Calculated properties

When a neutral nickel vacancy in NiSiP2 (#115) (simulation box of 32 atoms) is calculated with hybrid DFT (HSE06), the DOS within ~0.4 eV of E_F is 0.282 states/eV per atom.

When substitutional iron on the tungsten site (next to 4 V and 4 W) in NbVW2 (#216) (x_Fe = 6.25%) is calculated with DFT (PBEsol), the DOS within ~0.4 eV of E_F is 0.780 states/eV per atom.

When Ca2ScAg4Ge3 (#115) is calculated with DFT (r2SCAN), the DOS within ~0.4 eV of E_F is 0.409 states/eV per atom.

When a neutral zinc vacancy (4-fold site) in Ba2PdZn3Ga4 (#115) (simulation box of 30 atoms) is calculated with hybrid DFT (HSE06), the DOS within ~0.4 eV of E_F is 0.418 states/eV per atom.

When La4Sn3 (#220) is calculated with optB86b-vdW, the DOS within ~0.4 eV of E_F is 0.674 states/eV per atom.

When neutral antisite sulfur on the molybdenum sublattice (site 2 of 2) in VMo2NbS8 (#8) (simulation box of 24 atoms) is calculated with r²SCAN+D3(BJ), the DOS within ~0.4 eV of E_F is 0.392 states/eV per atom.

When Y3Pt2AgIn3 (P31m) is calculated with r²SCAN+SOC, the DOS within ~0.4 eV of E_F is 0.447 states/eV per atom.

We ran r²SCAN+rVV10 on a neutral cobalt vacancy in YbCoIn5 (#123) (simulation box of 28 atoms) (remark: doubtful: the average over energy may be far from the value at the Fermi level itself, and can even change the other way) and found that its DOS within ~0.4 eV of E_F is 1.395 states/eV per atom.

When substitutional gold on the palladium site in Hf4PdGa (#124) (on 1 of 4 sublattice sites) is calculated with TASK, the DOS within ~0.4 eV of E_F is 0.861 states/eV per atom.

When substitutional palladium on the platinum site (next to 12 Pt) in Pt7Cu (#225) (on 1 of 28 sublattice sites) is calculated with hybrid DFT (HSE06), the DOS within ~0.4 eV of E_F is 0.845 states/eV per atom.

When substitutional zinc on the nickel site in C15 ScNi2 (x_Zn = 6.25%) is calculated with HSE03, the DOS within ~0.4 eV of E_F is 0.549 states/eV per atom.

We ran DFT (r2SCAN) on a neutral nitrogen vacancy (next to 1 Ta and 5 Zr) in Zr3TaN2 (#63) (simulation box of 24 atoms) and found that its DOS within ~0.4 eV of E_F is 0.479 states/eV per atom.

When Ir substituting for Pt in L12 CrPt3 (Pm-3m) (1 in 24) is calculated with DFT (PBEsol), the DOS within ~0.4 eV of E_F is 1.051 states/eV per atom, the spin polarization P close to the Fermi level is 60.02 %, the net spin magnetisation per cell is 20.47 Bohr magnetons and the maximum local spin moment is 2.724 Bohr magnetons.

We ran DFT (LDA) on substitutional indium on the titanium site in HfTiS2Se2 (#10) (on 1 of 4 sublattice sites) and found that its DOS within ~0.4 eV of E_F is 0.254 states/eV per atom.

We ran DFT (PBEsol) on substitutional indium on the magnesium site (site 2 of 2) in SrMg2Pt (#160) (x_In = 6.25%) and found that its DOS within ~0.4 eV of E_F is 0.548 states/eV per atom.

When substitutional carbon on the oxygen site in Cu6InO8 (#225) (x_C = 3.12%) is calculated with DFT (LDA), the DOS within ~0.4 eV of E_F is 0.417 states/eV per atom.

We ran r²SCAN+rVV10 on substitutional antimony on the aluminum site in PdAl2 (#225) (on 1 of 32 sublattice sites) (remark: doubtful) and found that its DOS within ~0.4 eV of E_F is 0.318 states/eV per atom.

When Ti3B2 (#127) is calculated with DFT (PBEsol), the DOS within ~0.4 eV of E_F is 0.945 states/eV per atom.

When L12 AuAg3 (Pm-3m) is calculated with HISS, the DOS within ~0.4 eV of E_F is 0.234 states/eV per atom.

When the neutral nickel self-interstitial in HfNiAl5 (#123) (simulation box of 28 atoms) is calculated with DFT (PBEsol), the DOS within ~0.4 eV of E_F is 0.389 states/eV per atom.

We ran WC on Au3InBi (P3m1) and found that its DOS within ~0.4 eV of E_F is 0.352 states/eV per atom.

We ran hybrid DFT (HSE06) on Nb2VCr (#65) and found that its DOS within ~0.4 eV of E_F is 1.032 states/eV per atom.

We ran WC on Cs substituting for Ba in Ba2Au3AgGa4 (C222) (1 in 6) and found that its DOS within ~0.4 eV of E_F is 0.520 states/eV per atom.

When substitutional germanium on the tin site in AuAgSn4 (#12) (on 1 of 16 sublattice sites) is calculated with DFT (PBEsol), the DOS within ~0.4 eV of E_F is 0.432 states/eV per atom.